Simulation summary

(2×2) phase of fcc-site O on Ir(111) at 1/4 ML coverage, surface Ir atom (bonded to 9 Ir, and to F of the adsorbate; 1.2 Å below the adsorbate-free surface's top heavy atom; one of 2 alike) beside intact adsorbed MoF6, areal coverage of 0.98 per square nanometer / r²SCAN ΔSCF on r²SCAN+rVV10 geometries (remark: its lab check passed, but had no case like this; partly dissociated, with a bond stretched by over 18%; a bond of the surface opens) / Fermi-referenced Ir 4f7/2 XPS binding energy calibrated to a single measured peak 60.65 eV / iridium 4f7/2 core-electron binding energy shift (ΔCEBE) from the same level in the substrate -0.15 eV / Ir 4f7/2 XPS shift due to initial-state effects, measured from the substrate's own peak -0.17 eV / screening component of the substrate-referenced iridium 4f7/2 binding-energy shift 0.02 eV